Computed values

1. Nb at the coincidence-site interface formed by Ru(0001) and low (α) quartz SiO₂(0001) with O termination, most stable site, one solute atom per 0.82 nm², matched at 13:4 surface cells, rotated by 13.9°, SiO2 strained by -0.9% and -0.9%: r2SCAN (remark: an idealized interface, with no sites tried inside the SiO2) shortest Nb–O interatomic distance involving the solute 2.11 Å, shortest Nb–Ru interatomic distance involving the solute 2.65 Å, Bader charge of the Nb solute 1.80 e, Nb solute Voronoi volume 13.5 Å3